Task: estimate the LAK on r2SCAN geometries result for an O atom (bonded to 1 In and 2 Ga at 1.85 to 2.18 Å) in underdense amorphous InGaZnO4 of density 5.24 g/cm³ (pristine, quenched model 5) (remark: such values missed their lab check; a learned potential made the glass; the sign means little, as η is near 1).
Answer: NQCC C_Q for ¹⁷O 4.71 MHz